Calculated properties

Ba2NiP3 in P21/c
functional: r²SCAN
average Ba Bader charge: 1.31 e
average Ni Bader charge: -0.16 e
average P Bader charge: -0.82 e

CaFeO2Cl in C2/m
functional: r2SCAN+U
average Ca Bader charge: 1.61 e
average Fe Bader charge: 1.85 e
average O Bader charge: -1.32 e
average Cl Bader charge: -0.83 e

Sc2Mg3Ag2 in C2/m
functional: r²SCAN
average Sc Bader charge: 1.44 e
average Mg Bader charge: 0.67 e
average Ag Bader charge: -2.45 e

Ag2Al2SeS3 in C2
functional: r²SCAN
average Ag Bader charge: 0.42 e
average Al Bader charge: 2.32 e
average Se Bader charge: -1.30 e
average S Bader charge: -1.40 e

CaPt2Si in Pnma
functional: r²SCAN
average Ca Bader charge: 1.41 e
average Pt Bader charge: -1.08 e
average Si Bader charge: 0.75 e

Ba3Ga4Sn4 in Immm
functional: r²SCAN
average Ba Bader charge: 1.24 e
average Ga Bader charge: -0.37 e
average Sn Bader charge: -0.56 e

HfPd4Pt3 in Immm
functional: r²SCAN
average Hf Bader charge: 1.97 e
average Pd Bader charge: -0.08 e
average Pt Bader charge: -0.55 e

Sc4InGeC2 in P-6m2
functional: r²SCAN
average Sc Bader charge: 1.66 e
average In Bader charge: -1.03 e
average Ge Bader charge: -1.16 e
average C Bader charge: -2.22 e

RhAg2Zn5 in I4/mmm
functional: r²SCAN
average Rh Bader charge: -0.72 e
average Ag Bader charge: -0.23 e
average Zn Bader charge: 0.24 e

Hg3GaI in P1
functional: r2SCAN+rVV10
average Hg Bader charge: -0.01 e
average Ga Bader charge: 0.46 e
average I Bader charge: -0.43 e

Au5Sb in C2/m
functional: r²SCAN
average Au Bader charge: -0.13 e
average Sb Bader charge: 0.64 e

Sc2(HPO3)3 in P63/m
functional: r²SCAN
average Sc Bader charge: 2.21 e
average H Bader charge: -0.59 e
average P Bader charge: 3.70 e
average O Bader charge: -1.53 e

BiVO3F in P21/c
functional: r2SCAN+U
average Bi Bader charge: 2.05 e
average V Bader charge: 2.18 e
average O Bader charge: -1.15 e
average F Bader charge: -0.79 e

EuMgGa3 in I-4m2
functional: r²SCAN
average Eu Bader charge: 1.28 e
average Mg Bader charge: 1.49 e
average Ga Bader charge: -0.92 e

Zr3TeI7 in P3m1
functional: r2SCAN+rVV10
average Zr Bader charge: 1.67 e
average Te Bader charge: -0.94 e
average I Bader charge: -0.58 e

Y2RhIrGa2 in Pmc21
functional: r²SCAN
average Y Bader charge: 1.68 e
average Rh Bader charge: -1.37 e
average Ir Bader charge: -1.80 e
average Ga Bader charge: -0.10 e

Mn2Fe3Ga3 in Pmmm
functional: r²SCAN
average Mn Bader charge: 0.33 e
average Fe Bader charge: -0.02 e
average Ga Bader charge: -0.20 e

ZnTiF6·6H2O in R-3
functional: r2SCAN+rVV10
average Zn Bader charge: 1.47 e
average Ti Bader charge: 2.55 e
average O Bader charge: -1.24 e
average H Bader charge: 0.64 e
average F Bader charge: -0.72 e

Li2CoI4 in I-42m
functional: r2SCAN+U+rVV10
average Li Bader charge: 0.89 e
average Co Bader charge: 0.91 e
average I Bader charge: -0.67 e

YPt2Al9 in I41/amd
functional: r²SCAN
average Y Bader charge: 1.60 e
average Pt Bader charge: -4.35 e
average Al Bader charge: 0.79 e

Mo6FeNi3N2 in P21
functional: r²SCAN
average Mo Bader charge: 0.74 e
average Fe Bader charge: 0.05 e
average Ni Bader charge: -0.47 e
average N Bader charge: -1.54 e

Y5RhZn4 in P4/mmm
functional: r²SCAN
average Y Bader charge: 1.51 e
average Rh Bader charge: -1.88 e
average Zn Bader charge: -1.42 e

La6ReCl10 in P1
functional: r2SCAN+rVV10
average La Bader charge: 1.67 e
average Re Bader charge: -2.20 e
average Cl Bader charge: -0.78 e

Zn3Ta2O8 in C2/c
functional: r²SCAN
average Zn Bader charge: 1.37 e
average Ta Bader charge: 3.02 e
average O Bader charge: -1.27 e

C12H20N2O6 in P-1
functional: r2SCAN+rVV10
average C Bader charge: 0.59 e
average H Bader charge: 0.16 e
average O Bader charge: -1.26 e
average N Bader charge: -1.33 e

Hf2TaInC2 in P63/mmc
functional: r²SCAN
average Hf Bader charge: 1.64 e
average Ta Bader charge: 1.85 e
average In Bader charge: -0.91 e
average C Bader charge: -2.11 e

Y3Al3Sn2 in Cmcm
functional: r²SCAN
average Y Bader charge: 1.46 e
average Al Bader charge: -0.25 e
average Sn Bader charge: -1.81 e

Ba2LaGaS5 in Cmc21
functional: r2SCAN+rVV10
average Ba Bader charge: 1.49 e
average La Bader charge: 1.90 e
average Ga Bader charge: 1.24 e
average S Bader charge: -1.22 e

Rb2AgBr2Cl2 in Pmm2
functional: r2SCAN+rVV10
average Rb Bader charge: 0.86 e
average Ag Bader charge: 0.67 e
average Br Bader charge: -0.54 e
average Cl Bader charge: -0.65 e

HfTiNb2C4 in P2/m
functional: r²SCAN
average Hf Bader charge: 2.03 e
average Ti Bader charge: 1.78 e
average Nb Bader charge: 1.88 e
average C Bader charge: -1.89 e

BaSr(SeO3)2 in R-3
functional: r²SCAN
average Ba Bader charge: 1.71 e
average Sr Bader charge: 1.66 e
average Se Bader charge: 1.97 e
average O Bader charge: -1.22 e

Fe7CoN2 in Fm-3m
functional: r²SCAN
average Fe Bader charge: 0.46 e
average Co Bader charge: -0.13 e
average N Bader charge: -1.56 e